Computed values

CoPtIr₂Si₄ (Pm) by TPSS -> density of states within about 0.2 eV of the Fermi energy 0.247 states/eV per atom
HfNiGe₅ (P4/mmm) by DFT (PBEsol) -> density of states within about 0.2 eV of the Fermi energy 0.652 states/eV per atom
La₂Au₄AgGa (R-3m) by PW91 -> density of states within about 0.2 eV of the Fermi energy 0.525 states/eV per atom
Mn2CoNiSb2 (R3m), +1.6% biaxial strain in the (11-20) plane by PW91 (remark: doubtful: the average over energy may be far from the value at the Fermi level itself, and can even change the other way) -> density of states within about 0.2 eV of the Fermi energy 0.450 states/eV per atom, spin polarisation in the vicinity of the Fermi level 69.92 %
CaAl₂Si₂ (P-3m1) by PBEsol+D3 -> density of states within about 0.2 eV of the Fermi energy 0.146 states/eV per atom
Ag₂Cu₂PF (P4mm), external pressure of 10 GPa by DFT (r2SCAN) -> density of states within about 0.2 eV of the Fermi energy 0.189 states/eV per atom
Mo₂Co (Fm-3m), external pressure of 8 GPa by DFT (PBEsol) -> density of states within about 0.2 eV of the Fermi energy 1.226 states/eV per atom
Pd₅NiGe₃ (Amm2), -1.6% (001) biaxial strain by DFT (PBEsol) -> density of states within about 0.2 eV of the Fermi energy 0.232 states/eV per atom, energy relative to the unstrained structure 4.223 meV per atom, direction-averaged in-plane stress σip (positive for tension) -2.965 GPa
WTaSe₂Te₂ (P3m1), external pressure of 8 GPa by rev-vdW-DF2 -> density of states within about 0.2 eV of the Fermi energy 0.609 states/eV per atom
cubic europium titanium oxide by SCAN (remark: doubtful) -> density of states within about 0.2 eV of the Fermi energy 0.564 states/eV per atom, spin polarisation in the vicinity of the Fermi level 74.09 %
Hf₂CN (R-3m) by PW91 -> density of states within about 0.2 eV of the Fermi energy 0.223 states/eV per atom, mean Fermi speed 9.024 10⁵ m/s
Ir₂PtPdSi₄ (Pm), -1.6% (001) biaxial strain by optB86b-vdW -> density of states within about 0.2 eV of the Fermi energy 0.177 states/eV per atom
Nb₂S₅ (I4/mmm), external pressure of 2 GPa by DFT (PBE) -> density of states within about 0.2 eV of the Fermi energy 0.424 states/eV per atom
In3AuSn (Cm), +2.4% biaxial strain in the (001) plane, other dimensions held by DFT (PBEsol) -> density of states within about 0.2 eV of the Fermi energy 0.397 states/eV per atom, direction-averaged in-plane stress σip (positive for tension) 2.843 GPa
TiNbCN (P4/mmm) by MS2 -> density of states within about 0.2 eV of the Fermi energy 0.378 states/eV per atom, mean Fermi speed 7.275 10⁵ m/s
HfZr₂CN₂ (P-3m1), lattice parameters set to HfNb₂CN₂ values by WC -> density of states within about 0.2 eV of the Fermi energy 0.269 states/eV per atom